formula, symmetry, case, method, remark, result
Si, -, "Au-O pair (Au_Si–O_i), net magnetization 0 μB (q = +1), 1 μB (q = 0)", DFT (r2SCAN), this method missed its lab check, (+1/0) thermodynamic transition level above the valence band edge 0.14 eV; (+1/0) thermodynamic transition level below the conduction band edge 0.64 eV
monoclinic O2Zr, P21/c, "Zr-site Pd, total spin moment of 2 μB in the +2 charge state and 1 μB in the +1 charge state, with a metastable structure in the +2 charge state", DD-r²SCAN, the same atoms are lower as another defect; the host itself traps this carrier about as well, (+2/+1) thermodynamic transition level above the valence band edge 0.66 eV; (+2/+1) thermodynamic transition level below the conduction band edge 5.35 eV
Mg3CdTe4, P-43m, "Bi on Cd's site, an ordered alloy", hybrid DFT (HSE06), "spin-orbit coupling matters here, and is left out; the host's gap may be too narrow", (+1/0) thermodynamic transition level above the valence band edge 1.84 eV; (+1/0) thermodynamic transition level below the conduction band edge 0.91 eV; (0/-1) thermodynamic transition level above the valence band edge 2.22 eV; (0/-1) thermodynamic transition level below the conduction band edge 0.53 eV
rock-salt PbSe, -, Pb-site Ag, r²SCAN+rVV10 with HSE06 band edges + a hydrogenic model with r²SCAN's band mass, "spin-orbit coupling matters here, and is left out; less sure for a partly filled d or f shell; this method missed its lab check", (0/-1) thermodynamic transition level above the valence band edge 0.00 eV; (0/-1) thermodynamic transition level below the conduction band edge 0.72 eV
bixbyite In2O3, Ia-3, "Ca on In's site, on the In site with 6 O neighbours at a mean 2.18 Å, net spin 1 μB at charge 0 and 0 μB at charge -1", HISS, the same atoms are lower as another defect; this method missed its lab check, (0/-1) thermodynamic transition level above the valence band edge 1.10 eV; (0/-1) thermodynamic transition level below the conduction band edge 2.45 eV
additional Ag atom in phosphosilicate glass (PSG) containing one P atom for every eight Si atoms, -, mean over the most stable site of each cell, r²SCAN+rVV10 on r²SCAN geometries, not checked against measurements; the glass is a bond-switching model, (+1/-1) thermodynamic transition level above the valence band edge 4.06 eV
Al8As7Sb, F-43m, "Al-site Ru, ordered-alloy host, Wyckoff position 16e, coordinated by 3 As and 1 Sb (mean bond length 2.49 Å)", G₀W₀@r²SCAN + r²SCAN relaxation energies, less sure for a partly filled d or f shell; not converged with the cell's size; not checked against measurements, (+1/0) thermodynamic transition level above the valence band edge 1.04 eV
Se-for-S substitution in suspended single-layer GeS with puckered (phosphorene-like) structure, -, -, r²SCAN+rVV10 with spin–orbit coupling, an unsure charge correction; such values missed their lab check, (+2/+1) thermodynamic transition level above the valence band edge -0.83 eV; (+2/+1) thermodynamic transition level below the conduction band edge 2.78 eV; ε(+2/+1) − E_vac -6.16 eV; (0/-2) thermodynamic transition level above the valence band edge 2.50 eV; (0/-2) thermodynamic transition level below the conduction band edge -0.54 eV; ε(0/-2) − E_vac -2.84 eV